Computed values

Zr2CuP (zirconium copper phosphide) [Amm2] by r2SCAN -> electron-phonon resistivity at 300 K 28 μΩ cm
silicon ditelluride [Ibam], -0.75% biaxial strain in the (001) plane by vdW-DF3-opt1 (remark: without LO-TO splitting) -> highest phonon wavenumber at q = 0 (without LO–TO splitting) 391 cm⁻¹
CsLiZnSe2 (cesium lithium zinc selenide) [I-4m2] by r2SCAN -> calculated bandgap 2.5 eV
FeCo3B2 (iron cobalt boride) [Fmm2] by PBEsol -> mean density of states in a window of roughly ±0.4 eV centred on EF 0.962 states/eV per atom, near-EF spin polarization -45.08 %, arithmetic mean of the Voigt and Reuss shear moduli 109.9 GPa, isotropic Young's modulus in the Voigt–Reuss–Hill (VRH) scheme 290.8 GPa, frequency of the highest optical mode at Γ in the computed cell 554.4 cm⁻¹, maximum local spin moment 1.947 μ_B